Within MS0, the (101) surface of V8Au (I4/mmm) (11.6 Å film) is found to have a density of states within about 0.2 eV of the Fermi energy of 1.164 states/eV per atom.

Within r²SCAN, a (110) film of LaAu2 (about 8 Å thick, with Cu for the outermost Au) is found to have a density of states within about 0.2 eV of the Fermi energy of 0.773 states/eV per atom.

Within GGA-PBEsol, the cadmium antimonide CdSb2 (P-3m1) is found to have a density of states within about 0.2 eV of the Fermi energy of 0.418 states/eV per atom, a Hill-averaged shear modulus GH of 20.37 GPa, a VRH Young's modulus of 53.93 GPa, an elastic constant C11 of 83.73 GPa, an elastic constant C12 of 28.01 GPa and an elastic constant C13 of 42.11 GPa.

Within HISS, the (10-10) facet of intermetallic IrRh2NiAl4 (R-3m) (thickness t = 4.8 Å) is found to have a density of states within about 0.2 eV of the Fermi energy of 0.329 states/eV per atom.

The (010) facet of nickel boride Ni2B (Pnma) (thickness t = 9.6 Å) was studied in optB86b-vdW, where its density of states within about 0.2 eV of the Fermi energy equals 0.542 states/eV per atom.

Within HSE, the (101) surface of SrRh2As2 (I4/mmm) (7.6 Å film) is found to have a density of states within about 0.2 eV of the Fermi energy of 0.211 states/eV per atom.

The (100) facet of tungsten germanide WGe2 (Pnma) (thickness t = 12.7 Å) was studied in r²SCAN, where its density of states within about 0.2 eV of the Fermi energy equals 0.491 states/eV per atom.

The (100) facet of intermetallic Ti5Sn (Cmmm) (thickness t = 4.0 Å) was studied in r²SCAN, where its density of states within about 0.2 eV of the Fermi energy equals 1.240 states/eV per atom.

Within DFT-LDA, the (110) facet of intermetallic ZrTiCu (I4mm) (thickness t = 8.6 Å) is found to have a density of states within about 0.2 eV of the Fermi energy of 1.378 states/eV per atom.

Within GGA-PBEsol, the (11-20) surface of CoNiCu4 (R-3m) (3.8 Å film) is found to have a density of states within about 0.2 eV of the Fermi energy of 1.277 states/eV per atom, a spin polarization near EF of -43.60 % and a maximum site-projected spin moment of 1.728 μ_B.

The (001) surface of CrNi2 (I4/mmm) (21.3 Å film) was studied in r²SCAN, where its density of states within about 0.2 eV of the Fermi energy equals 1.155 states/eV per atom.

The (100) facet of intermetallic SrIn8 (I4/mmm) (thickness t = 14.7 Å) was studied in r²SCAN+D4 (remark: doubtful), where its density of states within about 0.2 eV of the Fermi energy equals 0.347 states/eV per atom.

The (110) facet of intermetallic ScZrRh2 (Fm-3m) (thickness t = 6.8 Å) was studied in HSE, where its density of states within about 0.2 eV of the Fermi energy equals 0.590 states/eV per atom.

The (10-10) facet of intermetallic RhCo3Pt2 (P-3m1) (thickness t = 9.2 Å) was studied in SOGGA, where its density of states within about 0.2 eV of the Fermi energy equals 1.247 states/eV per atom, its spin polarization near EF equals -53.61 % and its maximum site-projected spin moment equals 2.008 μ_B.

Within GGA-PBEsol, the (10-10) facet of intermetallic Mg4Au3In (R-3m) (thickness t = 6.8 Å) (remark: doubtful: the cells may differ in a second way, such as a distortion that only some of them made, so their differences needn't come from the stated change) is found to have a density of states within about 0.2 eV of the Fermi energy of 0.380 states/eV per atom.

Within r²SCAN, the (110) facet of AuGeP2 (I-42d) (thickness t = 9.8 Å) is found to have a density of states within about 0.2 eV of the Fermi energy of 0.278 states/eV per atom.

The (10-10) facet of intermetallic SrRh2Zn (R-3m) (thickness t = 7.6 Å) was studied in vdW-DF2, where its density of states within about 0.2 eV of the Fermi energy equals 1.068 states/eV per atom.

The (110) facet of NiPS (Pca21) (thickness t = 7.7 Å) was studied in BEEF-vdW, where its density of states within about 0.2 eV of the Fermi energy equals 0.437 states/eV per atom.

Within GGA-PBEsol, the (100) surface of NiZn13 (C2/m) (10.4 Å film) is found to have a density of states within about 0.2 eV of the Fermi energy of 0.291 states/eV per atom.

Within r²SCAN, the (001) surface of MnPd10 (C2/m) (5.9 Å film) is found to have a density of states within about 0.2 eV of the Fermi energy of 1.189 states/eV per atom, a spin polarization near EF of -21.62 % and a maximum site-projected spin moment of 4.210 μ_B.

Within r²SCAN+rVV10, K2BF6 (Cm) is found to have a density of states within about 0.2 eV of the Fermi energy of 0.498 states/eV per atom.

Within HSE, the (11-20) facet of intermetallic Pd3Au2In2Sn (R3m) (thickness t = 11.1 Å) (remark: doubtful: the cells may differ in a second way, such as a distortion that only some of them made, so their differences needn't come from the stated change) is found to have a density of states within about 0.2 eV of the Fermi energy of 0.280 states/eV per atom.

The (100) facet of hafnium molybdenum oxide HfMoO4 (Cmmm) (thickness t = 6.7 Å) was studied in r²SCAN+rVV10, where its density of states within about 0.2 eV of the Fermi energy equals 0.259 states/eV per atom, its spin polarization near EF equals 100 % and its maximum site-projected spin moment equals 1.163 μ_B.

The (110) facet of iridium rhodium zinc silicide IrRhZnSi (F-43m) (thickness t = 4.2 Å) was studied in r²SCAN (remark: doubtful), where its density of states within about 0.2 eV of the Fermi energy equals 0.538 states/eV per atom.